crystal & system & theory & remark & areal energy barrier for the whole domain wall to move by one step, oxygen not leaving its cation tetrahedron [mJ/m²] \\
\hline
the 180° domain wall on (100) in polar orthorhombic (Pca21) Hf0.75Zr0.25O2 & with the tetragonal pattern kept and the polar layers shifted by half a cell, cations ordered with one Zr in each 12-atom cell & HSE06 on r2SCAN+rVV10 geometries & not checked against measurements; no true barrier, as the top lies below an end in this method & -2.6 \\